Calculated properties

Calculations on the neutral silicon vacancy (site 5 of 5) in rhombohedral Ge4Si7C [R3, rhombohedral] (supercell of 24 atoms) with DFT (r2SCAN) yield a theoretical energy of the lowest unoccupied state relative to the highest occupied state of 0.000 eV.
Calculations on trigonal Pt2SnSSe5 [P3m1, trigonal] with DFT (LDA) yield a theoretical energy of the lowest unoccupied state relative to the highest occupied state of 0.000 eV.
Calculations on oxygen-site fluorine (5-fold site) in trigonal CrLiRbO4 [P31c, trigonal] (1-in-24 replacement) with vdW-DF-C09 (remark: doubtful: the cell's symmetry or starting geometry may have kept it from a lower structure) yield a theoretical energy of the lowest unoccupied state relative to the highest occupied state of 0.000 eV.
Calculations on calcium-site magnesium in hexagonal Bi2In2Ca [P63/mmc, hexagonal] (1-in-6 replacement) with mBEEF yield a theoretical energy of the lowest unoccupied state relative to the highest occupied state of 0.000 eV.
With HSE06+D3(BJ), we obtain for fluorine-site oxygen (site 3 of 3) in monoclinic VB2F8 [C2/m, monoclinic] (x_O = 6.25%) a theoretical energy of the lowest unoccupied state relative to the highest occupied state of 2.595 eV, a net spin magnetization integrated over the cell of 5 μ_B and a maximum local spin moment of 2.735 μ_B.
Calculations on gallium-site lead in cubic Ga2Ru3La5 [I213, cubic] (1-in-8 replacement) with DFT (r2SCAN) yield a theoretical energy of the lowest unoccupied state relative to the highest occupied state of 0.000 eV.
With hybrid DFT (HSE06), we obtain for germanium-site tin (site 3 of 7) in triclinic Ge7S3SeTe3 [P1, triclinic] (1-in-14 replacement) a theoretical energy of the lowest unoccupied state relative to the highest occupied state of 0.166 eV.
With r²SCAN-L, we obtain for ZnMoN2 [P63mc] a theoretical energy of the lowest unoccupied state relative to the highest occupied state of 0.033 eV.
Calculations on sulfur-site germanium in stannite SnCdCu2S4 [I-42m, tetragonal] (1-in-16 replacement) with hybrid DFT (HSE06) yield a theoretical energy of the lowest unoccupied state relative to the highest occupied state of 0.000 eV.
With hybrid DFT (HSE06), we obtain for Cl substituting for Te (site 3 of 8) in MgCd7Te8 [Cm] (1 in 24) a theoretical energy of the lowest unoccupied state relative to the highest occupied state of 0.000 eV.
With DFT (PBEsol), we obtain for gallium-site aluminum in tetragonal GaReSi [P4/nmm, tetragonal] (1-in-16 replacement) a theoretical energy of the lowest unoccupied state relative to the highest occupied state of 0.139 eV.
With SG4, we obtain for sulfur-site phosphorus (site 3 of 3) in trigonal PtTiS3Se [P3m1, trigonal] (1-in-12 replacement) a theoretical energy of the lowest unoccupied state relative to the highest occupied state of 0.000 eV.